{"compound": "orthorhombic AlKRb2O3", "space_group": "#67", "system": "(1 0 1) face", "method": "r2SCAN", "surface formation energy [J/m²]": 0.50}
{"compound": "2H-PbI2", "space_group": "P-3m1", "system": "(0001) surface", "method": "r²SCAN+rVV10", "surface formation energy [J/m²]": 0.10}
{"compound": "cubic Mo2MgO4", "space_group": "#227", "system": "(1 1 1) face", "method": "r²SCAN+U", "surface formation energy [J/m²]": 1.84}
{"compound": "hexagonal AlTi2", "space_group": "#194", "system": "(10-11) face", "method": "r2SCAN", "surface formation energy [J/m²]": 2.23}
{"compound": "SnGe3Te4", "space_group": "R3m", "system": "(0001) surface", "method": "r²SCAN+rVV10", "surface formation energy [J/m²]": 0.42}
{"compound": "Gd4CoCd", "space_group": "F-43m", "system": "(331) surface", "method": "r2SCAN", "surface formation energy [J/m²]": 1.06}
{"compound": "Y4Ni3C5", "space_group": "C2/m", "system": "(201) surface, no spin", "method": "r2SCAN", "surface formation energy [J/m²]": 1.45}
{"compound": "cubic K3SbS4 (potassium thioantimonate)", "space_group": "#217", "system": "(1 1 0) face", "method": "r2SCAN", "remark": "may be polar", "surface formation energy [J/m²]": 0.65}
{"compound": "rhombohedral Al5Mn", "space_group": "#167", "system": "(11-23) face", "method": "r2SCAN", "surface formation energy [J/m²]": 1.09}
{"compound": "trigonal HfSc2N3", "space_group": "#164", "system": "(10-12) face", "method": "r2SCAN", "surface formation energy [J/m²]": 1.52}
{"compound": "tetragonal Al2Th3C2", "space_group": "#139", "system": "(1 1 0) face", "method": "r2SCAN", "surface formation energy [J/m²]": 1.20}
{"compound": "tetragonal CuCaO2", "space_group": "#123", "system": "(1 1 2) face", "method": "r2SCAN", "remark": "may be polar", "surface formation energy [J/m²]": 1.82}
{"compound": "tetragonal GaCd2AgSe4", "space_group": "#121", "system": "(0 0 1) face", "method": "r²SCAN+rVV10", "surface formation energy [J/m²]": 0.55}
{"compound": "tetragonal Al3AgAs2Te2", "space_group": "#115", "system": "(0 0 1) face", "method": "r2SCAN", "remark": "may be polar", "surface formation energy [J/m²]": 0.85}
{"compound": "rhombohedral Ir3Sc4", "space_group": "#148", "system": "(11-20) face", "method": "r2SCAN", "surface formation energy [J/m²]": 1.42}
{"compound": "hexagonal GaTi2N", "space_group": "#194", "system": "(10-10) face", "method": "r2SCAN", "surface formation energy [J/m²]": 1.76}
{"compound": "monoclinic AlGa2PSe3", "space_group": "#8", "system": "(1 0 -1) face", "method": "r²SCAN+rVV10", "surface formation energy [J/m²]": 0.71}
{"compound": "monoclinic Ni3Sr4C5", "space_group": "#12", "system": "(2 0 1) face, spin polarisation off", "method": "r2SCAN", "surface formation energy [J/m²]": 0.95}
{"compound": "Pd2Au5", "space_group": "C2/c", "system": "(201) surface", "method": "r2SCAN", "surface formation energy [J/m²]": 1.01}
{"compound": "orthorhombic Sn2Ga2Co3", "space_group": "#71", "system": "(1 0 0) face", "method": "r2SCAN", "surface formation energy [J/m²]": 0.99}
{"compound": "monoclinic Cr2NaS4", "space_group": "#10", "system": "(0 0 1) face", "method": "r2SCAN", "surface formation energy [J/m²]": 0.32}
{"compound": "rhombohedral Fe2MgCu3O8", "space_group": "#166", "system": "(10-14) face", "method": "r2SCAN", "surface formation energy [J/m²]": 1.37}
{"compound": "rhombohedral InKO2", "space_group": "#166", "system": "(10-11) face", "method": "r2SCAN", "surface formation energy [J/m²]": 0.82}
{"compound": "monoclinic GeMoO4", "space_group": "#12", "system": "(2 0 -1) face", "method": "r2SCAN", "surface formation energy [J/m²]": 1.21}
{"compound": "monoclinic Mn3(AsO4)2 (manganese(II) arsenate)", "space_group": "#14", "system": "(1 0 -2) face", "method": "r²SCAN+U", "surface formation energy [J/m²]": 0.55}
{"compound": "rhombohedral Zn7Hf6", "space_group": "#166", "system": "(10-14) face", "method": "r2SCAN", "surface formation energy [J/m²]": 1.90}
{"compound": "orthorhombic Sb6O13", "space_group": "#44", "system": "(1 1 0) face", "method": "r²SCAN+rVV10", "surface formation energy [J/m²]": 0.97}
{"compound": "NH4CaCl3", "space_group": "Pmc21", "system": "(001) surface", "method": "r2SCAN", "surface formation energy [J/m²]": 0.29}
{"compound": "monoclinic AlNi3LiO5", "space_group": "#12", "system": "(1 5 1) face", "method": "r²SCAN+U", "surface formation energy [J/m²]": 1.06}
{"compound": "tetragonal BiPd6Fe", "space_group": "#123", "system": "(1 1 2) face", "method": "r2SCAN", "surface formation energy [J/m²]": 1.25}
{"compound": "LaCoSb2", "space_group": "P4/nmm", "system": "(100) surface", "method": "r2SCAN", "surface formation energy [J/m²]": 0.91}
{"compound": "monoclinic SnZrO4", "space_group": "#13", "system": "(0 1 0) face", "method": "r2SCAN", "surface formation energy [J/m²]": 1.44}